First-principles data

1T-PdSe₂, freestanding sheet, 4L | r2SCAN+rVV10 | D(E) averaged from about 0.2 eV below to about 0.2 eV above EF 0.378 states/eV per atom
CaAlSi in I4₁md, tetragonal | LDA | D(E) averaged from about 0.2 eV below to about 0.2 eV above EF 0.358 states/eV per atom
MgAu6Zn5 in Immm, (001) surface, 6.6 Å film | r2SCAN | D(E) averaged from about 0.2 eV below to about 0.2 eV above EF 0.377 states/eV per atom
Pt₂PdNi₃(112̄0) surface in P3m1, trigonal, 5.3 Å thick film | HSE06 | D(E) averaged from about 0.2 eV below to about 0.2 eV above EF 0.263 states/eV per atom | degree of spin polarisation around EF -19.43 % | largest atomic spin magnetic moment 1.455 μ_B
Zr2Ni2In in Cmmm, (110) surface, 15.0 Å film | r2SCAN | D(E) averaged from about 0.2 eV below to about 0.2 eV above EF 0.778 states/eV per atom
CuAl₂Se₄(101) surface in I4̄2m, tetragonal, 14.3 Å thick film | PBEsol | D(E) averaged from about 0.2 eV below to about 0.2 eV above EF 0.634 states/eV per atom
RhCo3 in Pm-3m | r2SCAN | D(E) averaged from about 0.2 eV below to about 0.2 eV above EF 0.783 states/eV per atom | mean Fermi velocity ⟨vF⟩ 4.335 10⁵ m/s | degree of spin polarisation around EF -58.99 % | largest atomic spin magnetic moment 2.093 μ_B
Pd₆Ge₂S(101̄0) surface in P6̄2m, hexagonal, 12.0 Å thick film | PBEsol | D(E) averaged from about 0.2 eV below to about 0.2 eV above EF 0.392 states/eV per atom
W4C3 in R-3m | HSE06 | D(E) averaged from about 0.2 eV below to about 0.2 eV above EF 0.373 states/eV per atom
CaAg₂ZnF₈(010) surface in C2/m, monoclinic, 3.4 Å thick film | r2SCAN+D3(BJ) | D(E) averaged from about 0.2 eV below to about 0.2 eV above EF 0.667 states/eV per atom
ErAu₄ in I4/m, tetragonal | HSE06 (remark: doubtful: the run may have ended in a false, metastable or unconverged electronic or spin state) | D(E) averaged from about 0.2 eV below to about 0.2 eV above EF 1.108 states/eV per atom | degree of spin polarisation around EF -76.35 % | largest atomic spin magnetic moment 2.543 μ_B
SrAuIn(100) surface in Pnma, orthorhombic, 15.3 Å thick film | r2SCAN | D(E) averaged from about 0.2 eV below to about 0.2 eV above EF 0.548 states/eV per atom
Sr₂Pt₃Zn₆(101̄0) surface in P6̄2m, hexagonal, 20.0 Å thick film | r2SCAN+SOC | D(E) averaged from about 0.2 eV below to about 0.2 eV above EF 0.365 states/eV per atom
LaIr₂In₂(100) surface in I4/mmm, tetragonal, 4.3 Å thick film | HSE06 | D(E) averaged from about 0.2 eV below to about 0.2 eV above EF 0.390 states/eV per atom
TiNiAl₂, (001)-oriented film, ca. 12 Å thick, in the ordered crystal's own setting, outermost Al sites occupied by Cu | LDA | D(E) averaged from about 0.2 eV below to about 0.2 eV above EF 0.655 states/eV per atom
Ta₄Ru(110) surface in I4/m, tetragonal, 5.1 Å thick film | PBEsol | D(E) averaged from about 0.2 eV below to about 0.2 eV above EF 1.669 states/eV per atom